Simulation summary

amorphous InZnO_x (In/Zn = 1/1), In atom (neighbours O at 2.09, 2.10, 2.15, 2.15 and 2.20 Å; nearest metal Zn at 2.99 Å; 2.35 Å from the defect) at an O vacancy (charge +2; the missing O was bonded to 4 In; nearest metals In at 2.2 Å, In at 2.3 Å, In at 2.4 Å, In at 2.8 Å and Zn at 3.2 Å) by LAK ΔSCF on r2SCAN geometries (remark: not checked against measurements; a learned potential made the glass; without the cell's charged background, about 0.2 eV higher per unit of positive charge) → XPS chemical shift ΔEb of the In 3d level relative to its mean in the defect-free film 0.29 eV
amorphous In-Ga-Zn-O (In:Ga:Zn = 1:1:4), In atom (with a share of the trapped electrons; neighbours O at 2.04, 2.10 and 2.30 Å; nearest metal Zn at 2.73 Å; 1.82 Å from the defect) at an O vacancy holding one H (charge -1; as H on metal; the missing O was bonded to 1 In and 2 Zn; nearest metals Zn at 1.6 Å, Zn at 1.8 Å, In at 1.8 Å, In at 2.8 Å and Zn at 2.8 Å) by HSE06 ΔSCF on r2SCAN geometries (remark: not checked against measurements; a learned potential made the glass; metals trap two of the electrons, and in HSE06 such forms are almost never as stable as charge +1; without the cell's charged background, about 0.2 eV higher per unit of positive charge) → XPS chemical shift ΔEb of the In 3d level relative to its mean in the defect-free film -0.24 eV
a-HfO2/a-InGaZn4O7 stack, In atom (bonded to 4 O at 2.02 to 2.11 Å; 2.4 Å from the defect's centre; 3.8 Å into the amorphous InGaZn4O7 from the interface) at an O vacancy (charge +2; 5.5 Å into the amorphous InGaZn4O7 from the interface) in a stack by r2SCAN ΔSCF on HSE06 geometries (remark: atoms' shifts narrowly missed their lab check; one small model of the interface; includes a wider rearrangement of the stack) → core-level shift (CLS) of In 3d from its mean binding energy inside the pristine (defect-free) amorphous InGaZn4O7 0.59 eV
CuAu-type InGaAs2, Te_As–V_In pair, In and Ga in alternate (001) planes (the real alloy is mostly random), charge -2, atom: In with 3 As at 2.62 to 2.63 Å and 1 Te at 2.81 Å, 2.8 Å from the defect by PBEsol ΔSCF on r2SCAN geometries (remark: such values missed their lab check, which had only other elements; one k-point can split like atoms by about 0.3 eV) → In 3d BE shift vs. pristine crystal -0.26 eV
bixbyite In2O3 (Ia-3), Mo on In's site next to interstitial O, charge +3, on the In site with 6 O at 2.13 to 2.23 Å, atom: In with 6 O at 2.08 to 2.41 Å, 3.3 Å from the defect by HSE06 ΔSCF on r2SCAN geometries (remark: such values missed their lab check, which had only other elements) → In 3d BE shift referenced to the same crystallographic site in the pristine host 1.29 eV, ΔEB(In 3d) relative to the perfect-crystal In site average 1.31 eV
amorphous In-Ga-Zn-O (In:Ga:Zn = 2:1:3), In atom (neighbours O at 2.08, 2.10, 2.15, 2.23, 2.25 and 2.43 Å; nearest metal Zn at 2.83 Å; 2.58 Å from the defect) at interstitial H (charge +1; as a hydroxyl; nearest metals In at 2.6 Å, Ga at 2.6 Å, In at 2.7 Å, In at 3.1 Å and In at 3.2 Å) by LAK ΔSCF on r2SCAN geometries (remark: not checked against measurements; a learned potential made the glass; includes a lasting rearrangement of the glass; without the cell's charged background, about 0.2 eV higher per unit of positive charge) → XPS chemical shift ΔEb of the In 3d level relative to its mean in the defect-free film 0.06 eV
amorphous InZnO_x (In/Zn = 5/1), In atom (with a share of the trapped electrons; neighbours O at 2.04, 2.13, 2.16 and 2.38 Å; nearest metal In at 2.83 Å; 2.45 Å from the defect) at interstitial H (charge -1; as a hydroxyl; nearest metals In at 2.4 Å, Zn at 2.5 Å, In at 2.7 Å, In at 2.9 Å and In at 2.9 Å) by HSE06 ΔSCF on r2SCAN geometries (remark: not checked against measurements; a learned potential made the glass; it may ionize in a larger cell; metals trap two of the electrons, and in HSE06 such forms are almost never as stable as charge +1; without the cell's charged background, about 0.2 eV higher per unit of positive charge) → XPS chemical shift ΔEb of the In 3d level relative to its mean in the defect-free film -0.52 eV
amorphous InZnO_x (In/Zn = 1/2), In atom (neighbours O at 2.10, 2.10, 2.12, 2.23 and 2.24 Å; nearest metal Zn at 2.98 Å; 2.97 Å from the defect) at an O vacancy (charge +2; the missing O was bonded to 2 In and 2 Zn; nearest metals Zn at 2.2 Å, Zn at 2.7 Å, In at 2.8 Å, In at 3.0 Å and Zn at 3.1 Å) by HSE06 ΔSCF on r2SCAN geometries (remark: not checked against measurements; a learned potential made the glass; without the cell's charged background, about 0.2 eV higher per unit of positive charge) → XPS chemical shift ΔEb of the In 3d level relative to its mean in the defect-free film 0.16 eV
amorphous In-Ga-Zn oxide (In:Ga:Zn = 10:1:1), metal atom (of those within 4 Å) whose 1s level changes most at an O vacancy (charge +2) by HSE06 ΔSCF on r2SCAN geometries (remark: not checked against measurements; a learned potential made the glass; without the cell's charged background, about 0.2 eV higher per unit of positive charge; some sites aren't minima in HSE06; some sites include a lasting rearrangement of the glass) → average In 3d binding energy shift for 26 sites occupied by In, with respect to the In average in the defect-free film 0.38 eV, lowest In 3d chemical shift from the mean indium binding energy in the defect-free film (26 sites where the atom is indium) -0.22 eV, Eb(In 3d, highest of 26 In sites) − Eb(In 3d, defect-free film mean) 0.98 eV, mean shift in In 3d core-electron binding energy (ΔCEBE) across the 5 sites whose first coordination shell is 4 O, measured from the In average in the defect-free film 0.62 eV, mean shift in In 3d core-electron binding energy (ΔCEBE) across the 19 sites whose first coordination shell is 5 O, measured from the In average in the defect-free film 0.32 eV, average Zn 2p binding energy shift for 5 sites occupied by Zn, with respect to the Zn average in the defect-free film 0.40 eV
amorphous InZnO_x (In/Zn = 2/1), In atom (with a share of the trapped electrons; neighbours O at 2.13, 2.13, 2.15 and 2.53 Å; nearest metal In at 2.84 Å; 2.26 Å from the defect) at an O vacancy holding one H (charge -1; as H on metal; the missing O was bonded to 4 In; nearest metals In at 2.0 Å, In at 2.2 Å, In at 2.3 Å, In at 2.6 Å and Zn at 3.5 Å) by LAK ΔSCF on r2SCAN geometries (remark: not checked against measurements; a learned potential made the glass; it may ionize in a larger cell; metals trap two of the electrons, and in HSE06 such forms are almost never as stable as charge +1; without the cell's charged background, about 0.2 eV higher per unit of positive charge) → XPS chemical shift ΔEb of the In 3d level relative to its mean in the defect-free film -0.30 eV
amorphous InGaO_x (In/Ga = 2/1), In atom (with a share of the trapped electrons; neighbours O at 2.15, 2.16, 2.21, 2.29 and 2.50 Å; nearest metal In at 3.01 Å; 2.0 Å from the defect) at an O vacancy (charge 0; the missing O was bonded to 3 In and 1 Ga; nearest metals In at 2.0 Å, In at 2.1 Å, In at 2.1 Å, Ga at 2.3 Å and Ga at 4.0 Å) by r2SCAN ΔSCF (remark: not checked against measurements; a learned potential made the glass; it may ionize in a larger cell) → XPS chemical shift ΔEb of the In 3d level relative to its mean in the defect-free film -0.72 eV
amorphous In-Ga-Zn-O (In:Ga:Zn = 4:1:1), In atom (with a share of the trapped electrons; neighbours O at 2.09, 2.18, 2.19 and 2.43 Å; nearest metal Zn at 2.64 Å; 1.78 Å from the defect) at an O vacancy with one H 3.6 Å away (charge -1; as H on metal; the missing O was bonded to 2 In, 1 Ga and 1 Zn; the metals nearest to the vacant site are Zn at 1.8 Å, In at 1.8 Å, Zn at 2.5 Å, In at 2.7 Å and In at 3.5 Å) by r2SCAN ΔSCF (remark: not checked against measurements; a learned potential made the glass; it may ionize in a larger cell; metals trap two of the electrons, and in HSE06 such forms are almost never as stable as charge +1; without the cell's charged background, about 0.2 eV higher per unit of positive charge) → XPS chemical shift ΔEb of the In 3d level relative to its mean in the defect-free film -0.50 eV